TaHF4* → TaF4* + H* on the Al-terminated Al3Ta(110) surface; rev-vdW-DF2; Ta-H distance in the transition state (breaking bond) 2.48 Å; magnitude of the transition state's imaginary frequency (rigid slab) 178 cm-1; net Bader charge on the adsorbate in the transition state -2.33 e; zero-point correction to the forward barrier -0.07 eV
reaction TaH2Cp2* → TaHCp2* + H* on Si-terminated TaSi2(10-12); rev-vdW-DF2 (remark: the barrier may be too low, as DFT didn't follow the whole path; the barrier may be far too high, as the path may not begin at the reactant's lowest pose); Ta-H distance in the transition state (breaking bond) 2.74 Å; magnitude of the transition state's imaginary frequency (rigid slab) 526 cm-1; net Bader charge on the adsorbate in the transition state 0.10 e; zero-point correction to the forward barrier -0.06 eV